PBE predicts that BaCaRuO4 (I4mm) has a crystal density of 5.705 g/cc, an average nearest-neighbor distance ⟨dNN⟩ of 2.151 Å, a lattice parameter along the a axis of 3.919 Å and a c of 12.98 Å.
PBEsol gives YHfN2 (P4/mmm) a crystal density of 9.733 g/cc, an average nearest-neighbor distance ⟨dNN⟩ of 2.323 Å, a lattice parameter along the a axis of 3.293 Å, a c of 4.647 Å and a ⟨d⟩ from the Y site to its 6 NNs of 2.327 Å.
r²SCAN predicts that CaYAl8 (Cmmm) has a mean density of states in a window of roughly ±0.2 eV centred on EF of 0.532 states/eV per atom.
PET-MAD-S 1.6 (machine-learned potential) gives Lu2ScTl9 (P-3m1) an enthalpy of formation of -0.18 eV per atom.
r²SCAN predicts that CuFeC2O6 (R-3) ((0001) biaxial strain, ε = -2.25%) has a maximum spin magnetic moment on a single atom of 1.409 Bohr magnetons.
r²SCAN gives Sr2PbSnO6 (P4/mmm) (remark: doubtful) a mean density of states in a window of roughly ±0.2 eV centred on EF of 0.021 states/eV per atom.
revTPSS predicts that a freestanding sheet of WMoTe4 has an electron affinity χ of 3.62 eV.
PET-OMAD-S (machine-learned potential) predicts that Mg3Pb3S5Se (P3m1) has an elastic tensor component C44 of 46.05 GPa.